Calculated properties

1. Ir deposition via IrF6(g) + 3/4 Si2H6(g) → Ir(s) + 3/2 SiF4(g) + 9/4 H2(g): optB88-vdW//rev-vdW-DF2 (remark: this method missed its lab check, putting depositions too far uphill) ΔE_rxn (electronic) -13.73 eV, ΔG_rxn (200 °C, each gas at 1 bar) -14.77 eV, ΔG_rxn (300 °C, each gas at 1 bar) -14.97 eV, ΔG_rxn (400 °C, each gas at 1 bar) -15.17 eV
2. gas-phase dissociation LaMe3⁺ → LaMe2⁺ + CH3: ωB97M-V//ωB97X-D3(BJ) (remark: not checked against measurements) dissociation energy at 0 K 0.61 eV
3. non-crystalline Si3N4 with 4.3 surface NH2 and 4.3 surface NH per square nanometer, reaction N-H* + Mo(NMe2)4 → N-Mo(NMe2)3* + HNMe2 (Mo(NMe2)4 = tetrakis(dimethylamido)molybdenum) at a full inhibitor layer of acetic acid (bound by AcOH + NH2* → C2H3O2* + NH3; 4.3 per nm²), lateral cell area: 1.16 nm²: optB88-vdW//r²SCAN+rVV10 (remark: not checked against measurements; its edge-sharing tetrahedra may be unusually reactive; one patch of a glass that a learned potential made; the slab has a lower form) transition-state energy relative to the separated reactants 1.04 eV, barrier height measured from the adsorbed state 1.98 eV, E_TS(inhibited) − E_TS(uninhibited), each at its best site 1.31 eV
4. step Cu(P(CH3)3)* → Cu* + P(CH3)3* on the Al-terminated θ-CuAl2(001) surface: RPBE//rev-vdW-DF2 barrier height from the adsorbed reactant to the transition state 0.92 eV
5. Ne–Ba pair (neutral atoms, isolated), lowest electronic state found, classical scattering, repulsive part of the potential, vs. center-of-mass energy: scalar-relativistic Hartree-Fock (remark: not checked against measurements; the basis may hold a barely bound electron too tightly) momentum-transfer cross section at 3000 eV 0.501 Å²
6. a free-standing (-111) film of 2 cation layers cut from monoclinic (P21/c) Hf0.5Zr0.5O2, Hf and Zr in alternate planes, with 4 H2O taken up on each face per 44 Å² cell: r²SCAN on r²SCAN+rVV10 geometries (remark: not checked against measurements) excess energy over the bulk monoclinic (P21/c) polymorph and free H2O molecules at 0 K -286.9 meV per cation
7. wurtzite AlN:Si with 6.25% cation-site substitution and 2.08% of cation sites vacant for charge compensation, (0001) thin film under -1% biaxial strain, one quasirandom Al44Si3N48 supercell: DFT (PBEsol) (remark: not checked against measurements) ε_⊥^S (static, E ⊥ c) 8.30, static dielectric constant along c at fixed strain 9.79
8. amorphous In-Zn-O with In:Zn = 1:3, O atom (of a hydroxyl; neighbours Zn at 1.98 Å (which has 3 O), In at 2.18 Å (5 O), Zn at 2.21 Å (5 O); H at 1.012 Å; 1.01 Å from the defect) at an O vacancy holding two H (charge +2; as one H on metal and a hydroxyl; the missing O was bonded to 1 In and 3 Zn; nearest metals Zn at 1.9 Å, Zn at 1.9 Å, In at 2.4 Å, Zn at 2.5 Å and Zn at 3.0 Å): HSE06 ΔSCF on r²SCAN geometries (remark: a learned potential made the glass; without the cell's charged background, about 0.2 eV higher per unit of positive charge) XPS chemical shift ΔE_b of the O 1s level relative to its mean in the defect-free film 1.34 eV